{"formula": "scheelite-type ReRbO4(001)", "case": "9.7 Å film", "xc": "GW (G₀W₀@r²SCAN)", "computed direct gap Eg,dir [eV]": 8.501}
{"formula": "Y2Pt2In", "sg": "P4/mbm", "case": "(100) surface, 7.7 Å film", "xc": "PBEsol", "E_vac − EF [eV]": 3.33}
{"formula": "MoWTi2Se8", "sg": "Imm2, no. 44", "case": "Pb-on-Ti substitution (PbTi), 1 in 4", "xc": "LDA", "near-Fermi-level density of states (DOS, window half-width ≈ 0.4 eV) [states/eV per atom]": 0.376}
{"formula": "MgBe2Te3", "sg": "Cc", "case": "(010) surface, 6.3 Å film", "xc": "r²SCAN+D3(BJ)", "E_vac − E_CBM [eV]": 3.37}
{"formula": "Cu2NiCo", "sg": "R3m, no. 160", "xc": "PBEsol", "net magnetization [μ_B/atom]": 0.55}
{"formula": "ZrYGe(001)", "sg": "I4/mmm, no. 139", "case": "7.9 Å film", "xc": "HSE12s", "near-Fermi-level density of states (DOS, window half-width ≈ 0.2 eV) [states/eV per atom]": 0.854}
{"formula": "GaCo2CrC", "sg": "P4/mmm, no. 123", "case": "neutral vacant Ga site (VGa), 30-atom cell, from the pure elements", "xc": "HSE06", "remark": "doubtful: it includes the strain energy of another functional's geometry", "formation energy [eV]": 1.33}
{"formula": "VTiN2", "sg": "P4/mmm, no. 123", "xc": "LDA", "volume [Å3/atom]": 8.7}